{"formula": "Li5ReN4", "sg": "Pmmn", "case": "molybdenum-for-rhenium substitution, substitution level 1/4", "xc": "SCAN", "total magnetization of the cell [Bohr magnetons]": 1, "largest on-site spin moment [Bohr magnetons]": 0.174}